Simulation summary

PBEsol gives Pb2OF2 [P42/nmc] a heat of formation of -1.86 eV per atom.

r2SCAN predicts that a (100)-oriented GaNa4I5 surface [C2/m, No. 12] (19.7 Å thick layer) has a surface energy σ of 0.30 J m⁻².

MS2 gives a Sn substitutional on Al (site 4 of 5) in Al5InP3As3 [P3m1, No. 156] (6.67% Sn-doped) a DOS near EF (about ±0.4 eV) of 0.215 states/eV per atom.

r2SCAN predicts that a neutral missing La atom (next to 1 Ge and 5 Se) in La5GeSe4 [I4/m, No. 87] (supercell size: 30 atoms) has an average outward movement of the atoms coordinating the defect site of 0.060 Å and a maximum displacement of a host atom from its unrelaxed position of 0.103 Å.

PBEsol predicts that Sn2PbCs2Te4 [C2/m, No. 12] has a heat of formation of -0.59 eV per atom.

r2SCAN predicts that Ag4CuNi4 [C2/m] has a computed Eg of 0.00 eV.

r2SCAN+D3(BJ) predicts that a Sb substitutional on Ti in cesium hexafluorotitanate [Fm-3m, No. 225] (sublattice concentration 1/4) has a substitutional energy of 7.35 eV.

SevenNet-0 (machine-learned potential) gives CuAuSi [F-43m, No. 216] a heat of formation of -0.06 eV per atom.

SOGGA predicts that a (110)-oriented Zn3PtCa surface [Cmcm, No. 63] (5.1 Å thick layer) (remark: doubtful: it includes the strain energy of another functional's geometry) has a surface energy σ of 1.07 J m⁻².

HSE06 gives a neutral missing Se atom in HgTl2Se2 [P2_1/c, No. 14] (supercell size: 30 atoms) a computed widest band gap in the vicinity of the Fermi level of 1.431 eV and a computed gap between the highest occupied and lowest unoccupied levels of 1.431 eV.

AM05 predicts that a P substitutional on Te (site 1 of 6) in HgCd4MgTe6 [Cm, No. 8] (sublattice concentration 1/18) (remark: doubtful: it includes the strain energy of another functional's geometry) has a substitutional energy of 1.47 eV.

r2SCAN+SOC gives a Sb substitutional on Sn (site 2 of 2) in Sn3Pd12Ta [P4/mmm, No. 123] (sublattice concentration 1/6) (remark: doubtful: it includes the strain energy of another functional's geometry) a substitutional energy of 0.64 eV.

rVV10 predicts that a neutral missing Se atom (site 4 of 7) in Pt3SnSSe7 [P3m1, No. 156] (36-atom supercell, referenced to the pure elements) has an E_form of 1.75 eV.

r2SCAN predicts that a Pd substitutional on Fe in L10 FeNi [P4/mmm, No. 123] (12.5% Pd-doped) has a DOS near EF (about ±0.4 eV) of 0.597 states/eV per atom, a spin polarization near the Fermi level of -57.46 %, a total spin magnetic moment of the cell of 26.57 Bohr magnetons and a largest atomic spin magnetic moment of 3.162 Bohr magnetons.

r2SCAN gives a Sb substitutional on Cd in CdCu2SiS2Se2 [C2, No. 5] (sublattice concentration 1/4) a lattice parameter a of 11.70 Å, a cell length b of 5.617 Å, a c of 5.710 Å, an average distance from the dopant site to its 4 nearest neighbors of 2.774 Å and a volumetric strain based on volume per atom of 0.917 %.

r2SCAN predicts that CuAl2-type iron digermanide has a lattice parameter a of 5.929 Å and a c of 4.910 Å. In the lab, it shows a = 5.899, c = 4.991 Å (Fe2B type).